Calculated properties

Q: What does r2SCAN give for NaCa2 (P-3m1)?
A: The incompressibility is 14 GPa.

Q: What does r2SCAN give for Mg4Al2Te7 (P21)?
A: The incompressibility is 29 GPa.

Task: estimate the r2SCAN result for MoTeO6 (R-3).
Answer: incompressibility 78 GPa

Q: What does r2SCAN+rVV10 give for W15Te6Se10S14 (P-6)?
A: The incompressibility is 49 GPa.

Q: What does r2SCAN give for LiPdH2 (P4/mmm)?
A: The incompressibility is 83 GPa.

Q: What does r2SCAN give for SrNi2P2 (I4/mmm)?
A: The incompressibility is 82 GPa.

Q: What does r2SCAN give for GaGe2Si4As (I-4)?
A: The incompressibility is 80 GPa.

Q: What does r2SCAN give for Li2HfWN4 (Pc)?
A: The incompressibility is 102 GPa.

Q: What does r2SCAN give for La4Al3 (P6/mmm)?
A: The incompressibility is 46 GPa.

Task: estimate the PBEsol result for Pd5SnGe2 (I4/mcm).
Answer: incompressibility 164 GPa

Q: What does r2SCAN give for MnP-type RuAs?
A: The incompressibility is 188 GPa.

Q: What does r2SCAN+U give for Mg3Cr2Si3O12 garnet?
A: The incompressibility is 164 GPa.

Q: What does r2SCAN give for Ba3AlN3 (P2_1/c)?
A: The incompressibility is 64 GPa.

Task: estimate the r2SCAN+rVV10 result for As2Se2S (C2/m).
Answer: incompressibility 25 GPa

Task: estimate the r2SCAN result for Cu2HgSiTeS3 (Cm).
Answer: incompressibility 69 GPa

Task: estimate the r2SCAN+rVV10 result for Mg3SbAs (P3m1).
Answer: incompressibility 52 GPa

Q: What does r2SCAN+U give for monoclinic YNiO3?
A: The incompressibility is 191 GPa.

Q: What does r2SCAN+rVV10 give for BaSr2AlP3 (Cmce)?
A: The incompressibility is 49 GPa.

Q: What does r2SCAN+U give for CuVO3 (R3c)?
A: The incompressibility is 136 GPa.

Q: What does r2SCAN give for TiMoRe2 (R3m)?
A: The incompressibility is 291 GPa.

Q: What does r2SCAN give for YSiBr5 (P2_1/m)?
A: The incompressibility is 6 GPa.

Task: estimate the r2SCAN result for ScHfCu2 (Fm-3m).
Answer: incompressibility 118 GPa

Task: estimate the r2SCAN result for chalcopyrite LiInTe2.
Answer: incompressibility 26 GPa

Q: What does r2SCAN+rVV10 give for GeSbTe (P-3m1)?
A: The incompressibility is 34 GPa.